Computed values

- gaseous Ta(iPr)F4, name: tetrafluoro(isopropyl)tantalum: ωB97M-V without VV10//ωB97X-D3(BJ) (remark: not checked against measurements) orientationally averaged static electronic polarizability 11.8 Å³